First-principles data

NaTa(BO3)2 (space group P-3, No. 147) by HSE06 -> ε(0) 7.6
LiBe2F5 (space group C2, No. 5) by r2SCAN+rVV10 -> ε(0) 4.2
Sc16O21 (space group P-1, No. 2) by r2SCAN -> ε(0) 20.0
Nd14Ti15O39S12 (space group C2, No. 5) by r2SCAN -> ε(0) 84.8
PaPtIn (space group F-43m, No. 216) by r2SCAN -> ε(0) 44.6
Na3TaO4 (space group C2/m, No. 12) by r2SCAN -> ε(0) 6.6
Na3Sc(BO3)2 (space group P21/c, No. 14) by r2SCAN -> ε(0) 10.0
K3Ti2O4F3 (space group Fmm2, No. 42) by r2SCAN+rVV10 -> ε(0) 15.7
Pt2SeS3 (space group R-3m, No. 166) by r2SCAN+rVV10 -> ε(0) 12.9
NaGa(SO4)2 (space group C2/m, No. 12) by r2SCAN -> ε(0) 7.3
Cs2PdAs2 (space group Cmcm) by r2SCAN+rVV10 -> ε(0) 11.3
beta-Li3PO4 (space group Pmn21, No. 31) by r2SCAN -> ε(0) 5.3